{"formula": "BaCa2Sn", "sg": "Cmcm", "case": "(001) surface, 9.0 Å film", "xc": "r²SCAN+SOC", "DOS within ~0.2 eV of E_F [states/eV per atom]": 1.136}
{"formula": "InSbSSe2", "case": "neutral Se-on-In antisite in a sheet, 35-atom cell", "xc": "HSE", "remark": "doubtful", "E_vac − E_CBM [eV]": 4.47}